Computed values

[DFT-r2SCAN] Pd2CuAl4 (P4/mmm), Cd substituting for Al, 1 in 16: average DOS within approximately ±0.4 eV of the Fermi level = 0.294 states/eV per atom
[DFT-r2SCAN] YLu3Sc4In2N10 (C2): V/N = 12.6 Å³/atom
[DFT-PBEsol] monoclinic As2BaMgSn (Cc), substitutional Ca impurity at the Ba site (CaBa), 1 out of 6: a-axis length = 4.546 Å, b = 16.73 Å, cell length c = 7.056 Å, average distance from the dopant site to its 11 nearest neighbors = 3.459 Å, volumetric strain based on volume per atom = -1.971 %
[OFR2] cubic F5Nb2 (Im-3m), neutral missing F atom (VF) (site 2 of 2), 42-atom simulation cell (remark: doubtful: the average over energy may be far from the value at the Fermi level itself, and can even change the other way): average DOS within approximately ±0.4 eV of the Fermi level = 0.178 states/eV per atom